| Crystal | System | Theory | Remark | Result |
|---|---|---|---|---|
| splitting of CH3NCH* into CH3N* and CH* on the C54-TiSi2(111) surface with silicon as the outermost layer | - | r²SCAN+rVV10//rev-vdW-DF2 | not checked against measurements | ΔE_rxn (species adsorbed separately) -0.42 eV |
| reaction CCCC* → 2 C2* on Si-terminated tetragonal WSi2(112) | - | optB88-vdW//rev-vdW-DF2 | not checked against measurements | ΔE_rxn (species adsorbed separately) 0.88 eV |
| 4H-SiC(0001) with single-bilayer steps and hydrogen passivation everywhere but the reaction site | reaction Cl* + H* → HCl(g) (recombinative desorption) at an atom of a step's edge and the lower terrace's nearest (C-Cl and Si-H), 2.62 nm² slab cell | r²SCAN+rVV10 | not checked against measurements | ΔE_rxn (separated products) 2.45 eV; ΔE_rxn (adsorbed products, before desorption) 2.27 eV; ΔE_des of the gaseous product 0.18 eV |
| SiN(C(CH3)(NCH3))(CH3)* + H* formation from SiHN(C(CH3)(NCH3))(CH3)* on a (111)-oriented Ni surface | - | rev-vdW-DF2 | not checked against measurements | ΔE_rxn (species adsorbed separately) -0.32 eV |
| CCHCC(C)O* → CCHC* + CCO* on Ir(211) | - | optB88-vdW//rev-vdW-DF2 | not checked against measurements | ΔE_rxn (species adsorbed separately) -0.29 eV |
| Cl atom transfer from adsorbed RuCl2 to the Al-terminated RuAl(100) surface, leaving RuCl* | - | RPBE//rev-vdW-DF2 | this method puts whole depositions too far uphill | ΔE_rxn (species adsorbed separately) -0.80 eV |
| amorphous Ta2O5 film surface with an areal OH density of 4.7/nm² | reaction O-H* + Ru(EtCp)(dmpd) → O-Ru(dmpd)* + EtCpH (Ru(EtCp)(dmpd) = (2,4-dimethylpentadienyl)(ethylcyclopentadienyl)ruthenium), lateral cell area: 1.27 nm² | ωB97M-V//r²SCAN+rVV10 | not checked against measurements; one patch of a glass that a learned potential made; the slab has a lower form | reaction energy to the adsorbed products, relative to the separated reactants -0.56 eV; overall energy change of reaction from isolated reactants to isolated products 1.40 eV; gaseous product desorption energy 1.96 eV |
| CH3C* dissociation to CH2C* and H* on Mo/Si-terminated t-MoSi2(110) | - | RPBE//rev-vdW-DF2 | not checked against measurements | ΔE_rxn (species adsorbed separately) 0.53 eV |
| H2O* + I* -> HI* + OH* on Al/Ni-terminated NiAl (110) | - | rev-vdW-DF2 | not checked against measurements | ΔE_rxn (species adsorbed separately) 1.07 eV |
| Cl* + HI* → I* + HCl* on W(110) | - | rev-vdW-DF2 | not checked against measurements | ΔE_rxn (species adsorbed separately) -0.02 eV |
| bare copper(111) | reaction SiH3(NiPr2) → C6H16NSi* + H* (by C-H scission; SiH3(NiPr2) = (diisopropylamino)silane), lateral cell area: 0.88 nm² | optB88-vdW//r²SCAN+rVV10 | not checked against measurements | reaction energy to the adsorbed products, relative to the separated reactants 0.24 eV |
| reaction Al(Me-amd)(CH3)2* → Al(CH3)2* + Me-amd* on Rh(111) | Me-amd: N,N'-dimethylacetamidinate | rev-vdW-DF2 | this method puts whole depositions too far uphill | ΔE_rxn (species adsorbed separately) 0.09 eV |